Calculated properties

Within GGA-PBEsol, vacancy-ordered double perovskite Rb₂SeBr₆ (under 4 GPa pressure) is found to have a calculated energy gap of 1.21 eV.

C₄H₇BrINTe₂ in No. 9 (under 3 GPa pressure) was studied in HSE, where its calculated energy gap equals 2.30 eV.

MgSc₂O₄ in No. 64 was studied in r²SCAN, where its calculated energy gap equals 3.98 eV.

Within GGA-PBEsol, Mg₆AgGa₂ in No. 189 (constrained to the Mg₆CuGa₂ lattice) is found to have a calculated energy gap of 0.00 eV.

Y2SbO2 in I4/mmm was studied in HSE, where its calculated energy gap equals 0.00 eV.

Sb₄Se₃ in No. 166 ((0001)-plane biaxial strain: -3%) was studied in TASK, where its calculated energy gap equals 0.00 eV.

Within rev-vdW-DF2, TaNbPt in Fmmm (on the lattice of TaNbNi) is found to have a calculated energy gap of 0.00 eV.

Within r²SCAN, Nb2MoReSe8 in P3m1 (-1% biaxial strain in the (0001) plane) is found to have a calculated energy gap of 0.00 eV.

Within HSE, ordered Zr₀.₅Ti₀.₅GeO₄ in No. 82 ((001)-plane biaxial strain: +1.2%) is found to have a calculated energy gap of 4.19 eV.

Within r2SCAN+D3(BJ)-ATM, PdAl2 in Fm-3m (at 16 GPa) is found to have a calculated energy gap of 0.00 eV.

Within HSE12, Sb₅Se₂ in No. 139 is found to have a calculated energy gap of 0.00 eV.

Sn₃V₃C₄Ge₂ in No. 25 (constrained to the Sn₃Si₃C₄Ge₂ lattice) was studied in r²SCAN, where its calculated energy gap equals 0.00 eV.

V4WC4N in R-3m (on the lattice of Ti4WC4N) was studied in PBEsol+DMFT, where its calculated energy gap equals 0.00 eV.

Within HISS, PdAg in P21/m is found to have a calculated energy gap of 0.00 eV.

Experiment gives MgTe (phase not stated) a band gap of 3.49 eV. Within M06, MgTe in No. 164 is found to have a calculated energy gap of 3.45 eV.

ScInS₂ in No. 160 was studied in DFT-LDA, where its calculated energy gap equals 0.00 eV.

Within TASK, Pd3Ta2S8 in P-3m1 is found to have a calculated energy gap of 1.36 eV.

Within r2SCAN+rVV10, HfRhGe in Pnma is found to have a calculated energy gap of 0.00 eV.

ordered TaGaOBr₀.₅Cl₃.₅ in No. 1 was studied in rev-vdW-DF2, where its calculated energy gap equals 1.72 eV.

Within GGA-PBEsol, Pd3In7 in Im-3m (+1.2% uniaxial strain along [001]) is found to have a calculated energy gap of 0.00 eV.

YGaPbSi in No. 123 was studied in DFT-LDA, where its calculated energy gap equals 0.00 eV.

ordered ZrS₁.₂₅Se₀.₅Te₀.₂₅ in No. 156 (under 8 GPa pressure) was studied in HSEsol, where its calculated energy gap equals 0.00 eV.

Ti₂VSi₃ in No. 38 was studied in LDA (VWN), where its calculated energy gap equals 0.00 eV.

Within HISS, ordered K₀.₂₅Rb₀.₇₅LiTe in No. 107 is found to have a calculated energy gap of 3.44 eV.

Within GGA-PBEsol, ScTaMo₄ in No. 12 is found to have a calculated energy gap of 0.00 eV.

Nb3VTe8 in P-6m2 was studied in HSE06+D3(BJ), where its calculated energy gap equals 0.00 eV.

Within HISS, AuCu4Mg3Zn in Fmm2 is found to have a calculated energy gap of 0.00 eV.

Al₂B₄SbPAs₄ in No. 8 was studied in HSE, where its calculated energy gap equals 0.82 eV.

Within DD-r2SCANH, C₂H₃P in No. 36 (under 4.5 GPa pressure) is found to have a calculated energy gap of 4.21 eV.

Al₅BNP₃As₂ in No. 6 was studied in WC, where its calculated energy gap equals 0.00 eV.

Within DD-r2SCANH, Rb₂MgF₂I₂ in No. 139 is found to have a calculated energy gap of 6.05 eV.

Within TM, Al3N2As in Cmc21 is found to have a calculated energy gap of 1.97 eV.